First-principles data

crystal  space group  system  functional  remark  result  measured
ferroelectric orthorhombic hafnium oxide  -  Cr-for-Hf substitution  r2SCAN with HSE06 band edges  less sure for a partly filled d or f shell; the host's gap may be too narrow; this method missed its lab check  (1+/2+) defect level above the top of the valence band 0.84 eV; (1+/2+) defect level below the bottom of the conduction band 5.24 eV; (0/1+) defect level above the top of the valence band 1.36 eV; (0/1+) defect level below the bottom of the conduction band 4.72 eV; (1-/0) defect level above the top of the valence band 1.97 eV; (1-/0) defect level below the bottom of the conduction band 4.12 eV  -
an adatom of Co on free-standing monolayer 2H-MoTe2  -  -  HSE06 hybrid DFT  the defect holds the carrier little better than the perfect sheet does; the same atoms are lower as another defect; a charge is only barely stable; such values missed their lab check  (1-/0) defect level above the top of the valence band 1.47 eV; (1-/0) defect level below the bottom of the conduction band 0.10 eV; ε(0/-1) vs. vacuum -3.75 eV  -
cuprite (cuprous oxide)  -  Ta-for-Cu substitution  HSE06 hybrid DFT  spin-orbit coupling matters here, and is left out; less sure for a partly filled d or f shell; a charge may not be stable  (1+/3+) defect level above the top of the valence band 0.25 eV; (1+/3+) defect level below the bottom of the conduction band 1.78 eV; (0/1+) defect level above the top of the valence band 1.20 eV; (0/1+) defect level below the bottom of the conduction band 0.83 eV; (1-/0) defect level above the top of the valence band 1.43 eV; (1-/0) defect level below the bottom of the conduction band 0.61 eV  -
zinc blende ZnSe  -  P-for-Zn substitution  DD-RSH-CAM  -  (0/1+) defect level above the top of the valence band 1.88 eV; (0/1+) defect level below the bottom of the conduction band 1.21 eV; (1-/0) defect level above the top of the valence band 2.46 eV; (1-/0) defect level below the bottom of the conduction band 0.62 eV  ZnSe (F-43m): defect level above the valence band 0.09 eV (for P, shallow acceptor, approximate), defect level above the valence band 85 meV (for P, acceptor, shallower of two levels, approximate value)
extra Zn atom in organosilicate glass (SiCOH) with one methyl group to each Si  -  mean over cells' lowest sites  PBEsol on r2SCAN geometries  not checked against measurements; the glass is a bond-switching model  (0/2+) defect level above the top of the valence band 1.59 eV  -
zinc blende SiGe  -  Si interstitial, an ordered alloy, net spin 0 μB at charge +2 and 1 μB at charge +1  HSE06 hybrid DFT  it has rearranged away from the named sites; one charge is never the lowest (negative U)  (1+/2+) defect level above the top of the valence band 0.80 eV; (1+/2+) defect level below the bottom of the conduction band 0.29 eV  -
α-NbO2  I41/a  Br on O's site, on the 16f site with 3 Nb neighbours at a mean 2.04 Å  HSE06 hybrid DFT  a lower state may be missing; this method missed its lab check  (0/1+) defect level above the top of the valence band 1.05 eV; (0/1+) defect level below the bottom of the conduction band 0.46 eV  -
α-aluminum fluoride  R$\bar{3}$c, No. 167  interstitial Si atom  HSE06 hybrid DFT  a lower state may be missing; the host's gap may be too narrow; this method missed its lab check  (0/2+) defect level above the top of the valence band 6.32 eV; (0/2+) defect level below the bottom of the conduction band 4.21 eV; (1-/0) defect level above the top of the valence band 8.68 eV; (1-/0) defect level below the bottom of the conduction band 1.85 eV; (2-/1-) defect level above the top of the valence band 9.48 eV; (2-/1-) defect level below the bottom of the conduction band 1.05 eV  -
yttrium aluminum garnet (YAG)  -  Si-for-O substitution  DD-RSH-CAM  the host's gap may be too wide  (2+/4+) defect level above the top of the valence band 5.13 eV; (2+/4+) defect level below the bottom of the conduction band 2.96 eV; (0/2+) defect level above the top of the valence band 5.84 eV; (0/2+) defect level below the bottom of the conduction band 2.25 eV; (2-/0) defect level above the top of the valence band 6.37 eV; (2-/0) defect level below the bottom of the conduction band 1.71 eV  -
3C-SiC  F-43m  Cl on C's site  r2SCAN with HSE06 band edges + a hydrogenic model with r2SCAN's band mass  -  (0/1+) defect level above the top of the valence band 2.19 eV; (0/1+) defect level below the bottom of the conduction band 0.04 eV  -
potassium adatom on a free-standing trigonal-prismatic (2H) WSe$_2$ monolayer  -  -  r2SCAN+rVV10  depends on the cell's size; the carrier is lower when delocalised; such values missed their lab check  (1-/0) defect level above the top of the valence band 2.16 eV; (1-/0) defect level below the bottom of the conduction band -0.46 eV; ε(0/-1) vs. vacuum -3.19 eV  -
wurtzite indium nitride  -  As-for-In substitution  r2SCAN with HSE06 band edges + a hydrogenic model with r2SCAN's band mass  an unsure finite-size correction; this method missed its lab check  (1+/2+) defect level above the top of the valence band 0.66 eV; (1+/2+) defect level below the bottom of the conduction band 0.02 eV; (0/1+) defect level above the top of the valence band 0.67 eV; (0/1+) defect level below the bottom of the conduction band 0.01 eV  -
HZO (HfZrO$_4$)  P2$_1$, No. 4  Ta-for-Hf substitution, an ordered alloy  HSE06 hybrid DFT  spin-orbit coupling matters here, and is left out; less sure for a partly filled d or f shell; a charge may not be stable; the host's gap may be too narrow; this method missed its lab check  (1-/0) defect level above the top of the valence band 5.08 eV; (1-/0) defect level below the bottom of the conduction band 0.67 eV; (2-/1-) defect level above the top of the valence band 5.08 eV; (2-/1-) defect level below the bottom of the conduction band 0.67 eV; (3-/2-) defect level above the top of the valence band 5.24 eV; (3-/2-) defect level below the bottom of the conduction band 0.50 eV  -
rutile titanium dioxide  P4$_2$/mnm, No. 136  interstitial C atom  DD-RSH-CAM  a lower state may be missing; this method missed its lab check  (3+/4+) defect level above the top of the valence band 3.16 eV; (3+/4+) defect level below the bottom of the conduction band 0.92 eV  -
ruthenium interstitial in amorphous Y$_2$Si$_2$O$_7$  -  mean over cells' lowest sites  DD-PBE0 on r2SCAN geometries  not checked against measurements; a learned potential made the glass  (3+/4+) defect level above the top of the valence band 2.16 eV; (2+/3+) defect level above the top of the valence band 2.97 eV; (1+/2+) defect level above the top of the valence band 4.27 eV; (0/1+) defect level above the top of the valence band 4.78 eV; (1-/0) defect level above the top of the valence band 5.11 eV  -
zinc-blende AlP  F-43m  B on P's site  DD-RSH-CAM  -  (1-/0) defect level above the top of the valence band 0.82 eV; (1-/0) defect level below the bottom of the conduction band 1.67 eV; (2-/1-) defect level above the top of the valence band 1.47 eV; (2-/1-) defect level below the bottom of the conduction band 1.01 eV  -
zinc interstitial in amorphous Al$_2$O$_3$  -  mean over cells' lowest sites  PBEsol on r2SCAN geometries  not checked against measurements; a learned potential made the glass  (0/2+) defect level above the top of the valence band 2.44 eV  -
beta-silicon nitride  -  interstitial P atom  DD-RSH-CAM  a lower state may be missing; this method missed its lab check  (3-/1-) defect level above the top of the valence band 4.98 eV; (3-/1-) defect level below the bottom of the conduction band 1.90 eV  -
Ga interstitial in hydrogenated amorphous silicon nitride (a-SiN:H, 20 at.% H)  -  mean over cells' lowest sites  r2SCAN+rVV10 on r2SCAN geometries  not checked against measurements; the glass is a bond-switching model; the guest binds to a flaw of the glass in some cells  (1+/3+) defect level above the top of the valence band 0.29 eV; (0/1+) defect level above the top of the valence band 2.42 eV  -
diamond cubic silicon  -  substitutional Sn impurity complexed with a Si interstitial, net spin 1 μB at charge +1 and 0 μB at charge 0, in a metastable form at charge +1  HISS  one charge is never the lowest (negative U); it has rearranged away from the named sites; the pair isn't bound at some charges; this method missed its lab check  (0/1+) defect level above the top of the valence band 0.87 eV; (0/1+) defect level below the bottom of the conduction band 0.55 eV  -
sinoite (disilicon dinitride oxide)  -  Zn-for-Si substitution, net spin 2 μB at charge 0 and 1 μB at charge -1, in a metastable form at charge -1  HISS  this method missed its lab check  (1-/0) defect level above the top of the valence band 1.75 eV; (1-/0) defect level below the bottom of the conduction band 5.68 eV  -
hexagonal boron nitride  -  F-for-N substitution  HSE06 hybrid DFT  the host's gap may be too narrow  (0/2+) defect level above the top of the valence band 1.69 eV; (0/2+) defect level below the bottom of the conduction band 3.83 eV; (1-/0) defect level above the top of the valence band 5.00 eV; (1-/0) defect level below the bottom of the conduction band 0.51 eV  -
CuAu-I ordered InGaAs2  P-4m2  As on Ga's site, an ordered alloy, in its lowest form at each charge  DD-r2SCAN  not checked against measurements  (1+/2+) defect level above the top of the valence band 0.19 eV; linear pressure coefficient of ε(+2/+1) − E$_{VBM}$ 6 meV/GPa; d(E$_C$ − E$_T$)/dp, +2/+1 level 93 meV/GPa  -
B4 zinc oxide  -  Si-for-Zn substitution complexed with a Zn vacancy, in its lowest form at each charge  HSEsol  its two charges lie on unlike sites or axes; one charge would lose its carrier to a band; not checked against measurements  (1+/2+) defect level above the top of the valence band -0.03 eV; linear pressure coefficient of ε(+2/+1) − E$_{VBM}$ -20 meV/GPa; d(E$_C$ − E$_T$)/dp, +2/+1 level 34 meV/GPa  -